First-principles data

With DFT-HSE06, we obtain for neutral N$_{\mathrm{i}}$ in CaY$_{2}$SnN (calcium yttrium tin nitride) in P4/mmm (simulation box of 30 atoms) a density of states within about 0.4 eV of the Fermi level of 0.305 states/eV per atom.